First-principles data

We ran RPBE//rev-vdW-DF2 on bond scission in SiBr$_3$CH$_3$* yielding SiBr$_2$CH$_3$* + Br* on Si-terminated TiSi(210) (axes chosen so that b < c < a) (remark: not checked against measurements) and found that its reaction energy with each species adsorbed separately is -1.27 eV.